First-principles data

At the r²SCAN level, tungsten trioxide (space group P21/c, No. 14) shows a stiffness coefficient c46 of 2.7 GPa.
According to r²SCAN, ZnGa3ON3 (space group P1, No. 1) has a stiffness coefficient c44 of 78.3 GPa, a stiffness coefficient c55 of 79.3 GPa, a stiffness coefficient c66 of 90.5 GPa, a stiffness coefficient c14 of -0.4 GPa, a stiffness coefficient c15 of 0.6 GPa and a stiffness coefficient c16 of 0.0 GPa.
According to r²SCAN, hafnium indium carbide MAX phase (space group P63/mmc, No. 194) has a stiffness coefficient c11 of 295 GPa, a stiffness coefficient c12 of 68.5 GPa, a stiffness coefficient c13 of 66.8 GPa, a stiffness coefficient c33 of 261 GPa and a stiffness coefficient c44 of 89.6 GPa.
At the r²SCAN level, ScGaAl2S6 (space group C2/c, No. 15) shows a stiffness coefficient c44 of 49.7 GPa, a stiffness coefficient c55 of 40.5 GPa, a stiffness coefficient c66 of 12.9 GPa, a stiffness coefficient c15 of 6.7 GPa, a stiffness coefficient c25 of 12.1 GPa and a stiffness coefficient c35 of -15.1 GPa.
According to r²SCAN, Ca3LaIr2 (space group C2/m) has a stiffness coefficient c11 of 59.6 GPa, a stiffness coefficient c12 of 44.1 GPa, a stiffness coefficient c13 of 35.0 GPa, a stiffness coefficient c22 of 80.9 GPa, a stiffness coefficient c23 of 43.2 GPa and a stiffness coefficient c33 of 76.5 GPa.
According to r²SCAN, Ca5As4P4 (space group C2/m, No. 12) has a stiffness coefficient c44 of 39.6 GPa, a stiffness coefficient c55 of 42.3 GPa, a stiffness coefficient c66 of 37.6 GPa, a stiffness coefficient c15 of -6.9 GPa, a stiffness coefficient c25 of 10.5 GPa and a stiffness coefficient c35 of 0.4 GPa.
At the r²SCAN level, Ca2BN2H (space group Pnma, No. 62) shows a stiffness coefficient c11 of 106 GPa, a stiffness coefficient c12 of 44.1 GPa, a stiffness coefficient c13 of 66.9 GPa, a stiffness coefficient c22 of 133 GPa, a stiffness coefficient c23 of 34.2 GPa and a stiffness coefficient c33 of 120 GPa.
According to r²SCAN, BaTiRhP2 (space group I-4m2, No. 119) has a stiffness coefficient c11 of 133 GPa, a stiffness coefficient c12 of 67.2 GPa, a stiffness coefficient c13 of 54.5 GPa, a stiffness coefficient c33 of 108 GPa, a stiffness coefficient c44 of 34.8 GPa and a stiffness coefficient c66 of 42.7 GPa.
At the r²SCAN level, ZrPt6Ga (space group P4/mmm) shows a stiffness coefficient c11 of 318 GPa, a stiffness coefficient c12 of 193 GPa, a stiffness coefficient c13 of 197 GPa, a stiffness coefficient c33 of 319 GPa, a stiffness coefficient c44 of 102 GPa and a stiffness coefficient c66 of 103 GPa.
According to r²SCAN, copper monofluorophosphate (space group P-1, No. 2) has a stiffness coefficient c45 of -1.8 GPa, a stiffness coefficient c46 of 0.4 GPa and a stiffness coefficient c56 of -5.6 GPa.
At the r²SCAN level, Mg6ZrS8 (space group Fm-3m) shows a stiffness coefficient c11 of 124 GPa, a stiffness coefficient c12 of 40.1 GPa and a stiffness coefficient c44 of 49.0 GPa.
At the r2SCAN+rVV10 level, FeNbTe2 (space group P21/c, No. 14) shows a stiffness coefficient c46 of -2.2 GPa.
At the r²SCAN level, Zr6O11 (space group Pmm2, No. 25) shows a stiffness coefficient c44 of 11.2 GPa, a stiffness coefficient c55 of 27.2 GPa and a stiffness coefficient c66 of 153 GPa.
At the r²SCAN level, double perovskite Ca3ReO6 shows a stiffness coefficient c11 of 206 GPa, a stiffness coefficient c12 of 106 GPa, a stiffness coefficient c13 of 78.7 GPa, a stiffness coefficient c22 of 236 GPa, a stiffness coefficient c23 of 75.0 GPa and a stiffness coefficient c33 of 204 GPa.
According to r²SCAN, MoPt3Zn2 (space group P4/mmm, No. 123) has a stiffness coefficient c11 of 415 GPa, a stiffness coefficient c12 of 84.0 GPa, a stiffness coefficient c13 of 175 GPa, a stiffness coefficient c33 of 288 GPa, a stiffness coefficient c44 of 95.1 GPa and a stiffness coefficient c66 of 72.0 GPa.
At the r²SCAN level, Y3InO (space group C2/c, No. 15) shows a stiffness coefficient c11 of 137 GPa, a stiffness coefficient c12 of 37.4 GPa, a stiffness coefficient c13 of 23.2 GPa, a stiffness coefficient c22 of 120 GPa, a stiffness coefficient c23 of 41.0 GPa and a stiffness coefficient c33 of 137 GPa.
At the r²SCAN level, HfFeGa (space group Amm2, No. 38) shows a stiffness coefficient c11 of 246 GPa, a stiffness coefficient c12 of 72.1 GPa, a stiffness coefficient c13 of 81.4 GPa, a stiffness coefficient c22 of 266 GPa, a stiffness coefficient c23 of 81.1 GPa and a stiffness coefficient c33 of 269 GPa.
According to r²SCAN, Sc8IrGa2 (space group C2/m, No. 12) has a stiffness coefficient c46 of 2.4 GPa.
According to r²SCAN, ruthenium disulfide (space group Pnnm, No. 58) has a stiffness coefficient c11 of 285 GPa, a stiffness coefficient c12 of 60.9 GPa, a stiffness coefficient c13 of 140 GPa, a stiffness coefficient c22 of 423 GPa, a stiffness coefficient c23 of 65.6 GPa and a stiffness coefficient c33 of 314 GPa.
According to r²SCAN, CaLa2Rh4As3 (space group P-4m2, No. 115) has a stiffness coefficient c11 of 183 GPa, a stiffness coefficient c12 of 86.6 GPa, a stiffness coefficient c13 of 74.4 GPa, a stiffness coefficient c33 of 140 GPa, a stiffness coefficient c44 of 22.5 GPa and a stiffness coefficient c66 of 78.2 GPa.
According to r²SCAN, ScAg4 (space group I4/m, No. 87) has a stiffness coefficient c11 of 139 GPa, a stiffness coefficient c12 of 77.8 GPa, a stiffness coefficient c13 of 91.1 GPa, a stiffness coefficient c33 of 131 GPa, a stiffness coefficient c44 of 63.5 GPa and a stiffness coefficient c66 of 46.5 GPa.
At the r²SCAN level, Ti3MoC4 (space group I4/mmm) shows a stiffness coefficient c11 of 615 GPa, a stiffness coefficient c12 of 134 GPa, a stiffness coefficient c13 of 130 GPa, a stiffness coefficient c33 of 596 GPa, a stiffness coefficient c44 of 201 GPa and a stiffness coefficient c66 of 204 GPa.
According to r²SCAN, Rh4Ir5 (space group I4/mmm) has a stiffness coefficient c11 of 625 GPa, a stiffness coefficient c12 of 150 GPa, a stiffness coefficient c13 of 226 GPa, a stiffness coefficient c33 of 554 GPa, a stiffness coefficient c44 of 239 GPa and a stiffness coefficient c66 of 162 GPa.
At the r²SCAN level, NbSnBi (space group Fddd, No. 70) shows a stiffness coefficient c11 of 178 GPa, a stiffness coefficient c12 of 51.8 GPa, a stiffness coefficient c13 of 57.0 GPa, a stiffness coefficient c22 of 182 GPa, a stiffness coefficient c23 of 67.6 GPa and a stiffness coefficient c33 of 200 GPa.
At the r²SCAN level, Hf3Au (space group Pm-3n, No. 223) shows a stiffness coefficient c11 of 260 GPa, a stiffness coefficient c12 of 73.8 GPa and a stiffness coefficient c44 of 52.9 GPa.
According to r²SCAN, Sr6CaSn(BO3)6 (space group R-3, No. 148) has a stiffness coefficient c11 of 122 GPa, a stiffness coefficient c12 of 39.1 GPa, a stiffness coefficient c13 of 59.8 GPa, a stiffness coefficient c33 of 181 GPa, a stiffness coefficient c44 of 47.0 GPa and a stiffness coefficient c14 of -1.3 GPa.
At the r2SCAN+rVV10 level, BiSb3S6 (space group P21/m, No. 11) shows a stiffness coefficient c46 of 8.0 GPa.
At the r²SCAN level, CrCo4Ni (space group P4/mmm) shows a stiffness coefficient c11 of 410 GPa, a stiffness coefficient c12 of 79.4 GPa, a stiffness coefficient c13 of 175 GPa, a stiffness coefficient c33 of 272 GPa, a stiffness coefficient c44 of 158 GPa and a stiffness coefficient c66 of 43.1 GPa.
According to r²SCAN, Pt2AlCrO8 (space group Immm, No. 71) has a stiffness coefficient c11 of 515 GPa, a stiffness coefficient c12 of 117 GPa, a stiffness coefficient c13 of 203 GPa, a stiffness coefficient c22 of 596 GPa, a stiffness coefficient c23 of 45.4 GPa and a stiffness coefficient c33 of 436 GPa.
According to r²SCAN, La2Pd5Pt5 (space group Pmmm, No. 47) has a stiffness coefficient c44 of 59.8 GPa, a stiffness coefficient c55 of 54.5 GPa and a stiffness coefficient c66 of 63.3 GPa.
At the r²SCAN level, RhCu5Zn6 (space group Cmmm, No. 65) shows a stiffness coefficient c44 of 91.5 GPa, a stiffness coefficient c55 of 91.4 GPa and a stiffness coefficient c66 of 60.0 GPa.
According to r²SCAN, Y5PS4 (space group I4/m, No. 87) has a stiffness coefficient c11 of 204 GPa, a stiffness coefficient c12 of 54.4 GPa, a stiffness coefficient c13 of 29.3 GPa, a stiffness coefficient c33 of 237 GPa, a stiffness coefficient c44 of 35.6 GPa and a stiffness coefficient c66 of 57.5 GPa.